{"compound": "SnIn2Cu4Sb", "space_group": "Pm, #6", "method": "PBEsol", "mean distance from Sn to its 7 nearest neighbours [Å]": 2.788, "mean distance from Sb to its 7 nearest neighbours [Å]": 2.778}
{"compound": "ordered Sc2Ni3Sn0.5Ge1.5", "space_group": "Pm, #6", "method": "r²SCAN", "mean distance from Sn to its 7 nearest neighbours [Å]": 2.777, "mean distance from Ge to its 7 nearest neighbours [Å]": 2.593}